{"compound": "substitutional Sb on Si site 1 of plane 2, with 4 Si nearest neighbors, in sample 2 of an amorphous Ti0.62Si0.38 contact to Si", "method": "a tunnelling model on r2SCAN (VASP, relaxed)", "decimal logarithm of the specific contact resistivity in ohm cm²": -9.27}
{"compound": "substitutional In on Si site 1 (2 Ti and 3 Si neighbors) in layer 1 of the a-Ti0.50Si0.50/Si interface (sample 15)", "method": "a tunnelling model on r2SCAN (VASP, relaxed, spin orbit: False)", "decimal logarithm of the specific contact resistivity in ohm cm²": -8.88}
{"compound": "B dopant occupying Si site 1 in layer 5 of an amorphous Ti0.33(Si,Ge)0.67 contact to Si0.5Ge0.5 (1 Ge and 3 Si nearest neighbors, sample 4)", "method": "a tunnelling model on HSE06 (our DFT code, unrelaxed)", "decimal logarithm of the specific contact resistivity in ohm cm²": -9.37}
{"compound": "Se dopant occupying Si site 1 in layer 4 of an amorphous Ti0.50(Si,Ge)0.50 contact to Si0.5Ge0.5 (1 Ge and 3 Si nearest neighbors, sample 2)", "method": "a tunnelling model on r2SCAN (VASP, relaxed)", "decimal logarithm of the specific contact resistivity in ohm cm²": -9.42}
{"compound": "substitutional Ga on Si site 1 of plane 4, with 4 Si nearest neighbors, in sample 11 of an amorphous Ti0.50Si0.50 contact to Si", "method": "a tunnelling model on r2SCAN (VASP, relaxed)", "decimal logarithm of the specific contact resistivity in ohm cm²": -9.25}
{"compound": "substitutional Sn on Si site 1 of plane 3, with 4 Si nearest neighbors, in sample 3 of an amorphous Ni0.50Si0.50 contact to Si", "method": "a tunnelling model on HSE06 (VASP, unrelaxed)", "decimal logarithm of the specific contact resistivity in ohm cm²": -8.39}
{"compound": "substitutional S on Si site 2 (1 Ti and 4 Si neighbors) in layer 2 of the a-Ti0.50Si0.50/Si interface (sample 26)", "method": "a tunnelling model on r2SCAN (VASP, relaxed)", "decimal logarithm of the specific contact resistivity in ohm cm²": -9.40}
{"compound": "substitutional As on Si site 1 of plane 3, with 4 Si nearest neighbors, in sample 1 of an amorphous Ti0.33Si0.67 contact to Si", "method": "a tunnelling model on r2SCAN (VASP, relaxed)", "decimal logarithm of the specific contact resistivity in ohm cm²": -9.42}
{"compound": "interstitial P in the amorphous film of an a-Zr0.50Si0.50/Si contact (site 2, 3 Zr and 3 Si neighbors, sample 2)", "method": "a tunnelling model on HSE06 (VASP, unrelaxed)", "decimal logarithm of the specific contact resistivity in ohm cm²": -8.86}
{"compound": "Ga_Ge at the a-Ti0.50(Si,Ge)0.50/Si0.5Ge0.5 contact (plane 5, site 8, 1 Ge + 3 Si neighbours, wide sample 3)", "method": "a tunnelling model on r2SCAN (VASP, relaxed)", "decimal logarithm of the specific contact resistivity in ohm cm²": -9.28}
{"compound": "substitutional Sn on Si site 1 of plane 4, with 4 Si nearest neighbors, in sample 4 of an amorphous Hf0.50Si0.50 contact to Si", "method": "a tunnelling model on r2SCAN (VASP, relaxed)", "decimal logarithm of the specific contact resistivity in ohm cm²": -9.33}
{"compound": "S dopant occupying Si site 1 in layer 1 of an amorphous Ti0.50(Si,Ge)0.50 contact to Si0.5Ge0.5 (2 Ge and 2 Si nearest neighbors, sample 11)", "method": "a tunnelling model on r2SCAN (VASP, relaxed, force limit: 0.01)", "decimal logarithm of the specific contact resistivity in ohm cm²": -8.94}
{"compound": "As for Ge in plane 3 (site 1, with 4 Ge as neighbours) at a contact of amorphous Ti0.50Ge0.50 on Ge, sample 2", "method": "a tunnelling model on HSE06+SOC", "decimal logarithm of the specific contact resistivity in ohm cm²": -9.42}
{"compound": "substitutional Ga on Si site 10 (5 Pt neighbors) in the amorphous Pt0.50Si0.50 contact film on Si (sample 3)", "method": "a tunnelling model on r2SCAN (VASP, relaxed, datasets: semicore, force limit: 0.015)", "decimal logarithm of the specific contact resistivity in ohm cm²": -9.24}
{"compound": "substitutional Al on Ge site 6 (3 Ti, 1 Ge and 2 Si neighbors) in the amorphous Ti0.33(Si,Ge)0.67 contact film on Si0.5Ge0.5 (sample 3)", "method": "a tunnelling model on r2SCAN (VASP, relaxed)", "decimal logarithm of the specific contact resistivity in ohm cm²": -8.96}
{"compound": "P substituting for Si in plane 5 (site 8, 4 Si neighbors) at the a-Ti0.50Si0.50/Si interface, wide sample 1", "method": "a tunnelling model on r2SCAN (our DFT code, on VASP's structure)", "decimal logarithm of the specific contact resistivity in ohm cm²": -9.50}